Computed values

Li4SrAl2N4 [#14] by r²SCAN => energy of formation -1.01 eV per atom
PtCu [#194] by revTPSS => energy of formation -0.13 eV per atom
NiGa4N5 [#115] by r²SCAN => energy of formation -0.41 eV per atom
CsK3LaBi3S8 [#155] by r²SCAN => energy of formation -1.22 eV per atom
Y4N2Te3 [#58] by r²SCAN => energy of formation -1.74 eV per atom
LiB28N28 [#2] by r2SCAN+D4 => energy of formation -1.35 eV per atom
RbKTl2Te4 [#97] by r2SCAN+rVV10 => energy of formation -0.66 eV per atom
Li2SiTeSe2 [#36] by r2SCAN+rVV10 => energy of formation -0.87 eV per atom
Ni3Cr4O9 [#15] by r²SCAN => energy of formation -1.89 eV per atom
CuV3O9 [#15] by r²SCAN => energy of formation -2.06 eV per atom
CaCu12Be5Ge6Se24 [#5] by HSE06 => energy of formation -0.51 eV per atom
MgGe30TcTe32 [#8] by r2SCAN+rVV10 => energy of formation -0.04 eV per atom